DFT results

| compound | space group | case | method | remark | binding energy of interstitial nitrogen to the vacancy excluding ZPE (positive for attraction) [eV] | interstitial N–vacancy binding energy including zero-point energy (positive = attractive) [eV] |
|---|---|---|---|---|---|---|
| Ni-Al compound NiAl | Pm-3m | nitrogen trapped by the nickel vacancy, N next to 1 Ni and 4 Al | r2SCAN meta-GGA | not checked against measurements | 1.04 | 1.04 |